1. Ag2CrBr6 (space group #148), 2D slab, 2-layer: r²SCAN density of states within about 0.2 eV of the Fermi energy 0.737 states/eV per atom, spin polarization ratio near the Fermi energy 64.38 %, largest local magnetic moment (spin contribution) 3.043 μ_B
2. Y2AuSi2, thin (100)-oriented layer, ca. 10 Å thick, in the ordered crystal's own setting, outermost Y sites occupied by La: LDA density of states within about 0.2 eV of the Fermi energy 0.599 states/eV per atom
3. Pd2InGa (space group P4/mmm), (110) surface, 4.3 Å film: HSE06 density of states within about 0.2 eV of the Fermi energy 0.376 states/eV per atom
4. Mn2FeAl3 (space group #123), (110) surface plane, 4.0 Å thick film: HSE06 density of states within about 0.2 eV of the Fermi energy 0.334 states/eV per atom, spin polarization ratio near the Fermi energy -44.81 %, largest local magnetic moment (spin contribution) 3.924 μ_B